According to r2SCAN molecular dynamics, one impact of a neutral 15 eV Ar atom on clean Si(100) surface with the p(2×2) buckled-dimer reconstruction (arriving at 90° to the surface plane, directed at a point 0.1 Å from the highest silicon atom, line of approach 0.10 Å from top Si and 1.82 Å from Si 1.4 Å down from the top, target at 0 K, depths beneath the host's outermost atom, negative toward the vacuum) (remark: one trajectory, not a mean) has a kinetic energy (KE) of the substrate atoms at a simulation time of 1.3 fs of 0.00 eV, a kinetic energy (KE) of the substrate atoms at a simulation time of 8.9 fs of 0.00 eV, a kinetic energy (KE) of the substrate atoms at a simulation time of 16.7 fs of 0.03 eV, a kinetic energy (KE) of the substrate atoms at a simulation time of 24.9 fs of 0.43 eV, a kinetic energy (KE) of the substrate atoms at a simulation time of 32.5 fs of 3.82 eV and a kinetic energy (KE) of the substrate atoms at a simulation time of 36.9 fs of 7.74 eV. At the r2SCAN molecular dynamics level, one impact of a neutral 8 eV He atom on clean (100) surface of tungsten (incidence ⊥ surface, top-layer W 0.70 Å off the incident axis, another W 1.64 Å off it at depth 1.5 Å, slab T = 0 K, depth from the top host atom (+ below, − above)) (remark: one trajectory, not a mean) shows a kinetic energy (KE) of the substrate atoms at a simulation time of 19.8 fs of 0.35 eV, a kinetic energy (KE) of the substrate atoms at a simulation time of 23.5 fs of 0.34 eV, a kinetic energy (KE) of the substrate atoms at a simulation time of 30.5 fs of 0.32 eV, a kinetic energy (KE) of the substrate atoms at a simulation time of 37.4 fs of 0.26 eV, a kinetic energy (KE) of the substrate atoms at a simulation time of 40.8 fs of 0.23 eV and a kinetic energy (KE) of the substrate atoms at a simulation time of 47.6 fs of 0.18 eV. At the r2SCAN molecular dynamics level, one impact of a neutral 6.8 eV Xe atom on clean (111) surface of platinum (target at 0 K, bombarded at 30° to the normal, line of incidence 0.68 and 1.95 Å from two Pt atoms in the top surface plane, depth zero at the highest host atom, negative on the vacuum side) (remark: one trajectory, not a mean) shows a kinetic energy (KE) of the substrate atoms at a simulation time of 1.3 fs of 0.00 eV, a kinetic energy (KE) of the substrate atoms at a simulation time of 24 fs of 0.00 eV, a kinetic energy (KE) of the substrate atoms at a simulation time of 44.4 fs of 0.00 eV, a kinetic energy (KE) of the substrate atoms at a simulation time of 65 fs of 0.01 eV, a kinetic energy (KE) of the substrate atoms at a simulation time of 87.3 fs of 0.20 eV and a kinetic energy (KE) of the substrate atoms at a simulation time of 98 fs of 1.14 eV. At the r2SCAN molecular dynamics level, one impact of a neutral 50 eV Ar atom on monoclinic-phase HfO2(-111) without adsorbates (0° off-normal, 0 K slab, initial line of flight 0.83 Å from O (z = 1.0 Å) and 1.46 Å from Hf (z = 1.5 Å), depth z positive into the slab from the outermost host atom) (remark: one trajectory, not a mean) shows a kinetic energy (KE) of the substrate atoms at a simulation time of 0.8 fs of 0.00 eV, a kinetic energy (KE) of the substrate atoms at a simulation time of 5 fs of 0.00 eV, a kinetic energy (KE) of the substrate atoms at a simulation time of 9.2 fs of 0.00 eV, a kinetic energy (KE) of the substrate atoms at a simulation time of 13.4 fs of 0.10 eV, a kinetic energy (KE) of the substrate atoms at a simulation time of 17.9 fs of 2.36 eV and a kinetic energy (KE) of the substrate atoms at a simulation time of 23.4 fs of 12.23 eV. At the r2SCAN molecular dynamics level, one impact of a neutral 48 eV Ar atom on graphite (0001) (incident along the normal, aimed at a point 0.1 Å from the highest C atom, on a line that passes 0.10 Å from C at the top and 1.36 Å from C at the top, slab at 0 K, depths below the host's highest atom, negative above it) (remark: one trajectory, not a mean) shows a kinetic energy (KE) of the substrate atoms at a simulation time of 182.6 fs of 16.56 eV and a kinetic energy (KE) of the substrate atoms at a simulation time of 347.7 fs of 14.27 eV.